First-principles data

According to DFT (LDA), K3Na3O2S (Cm) has an E_mix (ref. K6O2S and Na6O2S, both P-31m) of -11.94 meV per atom.